When a Ga atom (bonded to 5 O at 1.90 to 2.06 Å) in amorphous In-Ga-Zn oxide (In:Ga:Zn = 2:3:1) (defect-free, quenched sample 6) is calculated with r2SCAN with semicore states (remark: such values missed their lab check; a learned potential made the glass), the ⁷¹Ga NMR quadrupolar coupling parameter C_Q is 13.9 MHz.